Task: estimate the r²SCAN+rVV10 result for triclinic C$_{24}$H$_{16}$Cl$_2$CuN$_2$O$_4$ (P$\bar{1}$).
Answer: elastic constant C$_{11}$ 27.6 GPa, elastic constant C$_{12}$ 31.9 GPa, elastic constant C$_{13}$ 14.0 GPa, elastic constant C$_{22}$ 50.3 GPa, elastic constant C$_{23}$ 6.9 GPa and elastic constant C$_{33}$ 34.5 GPa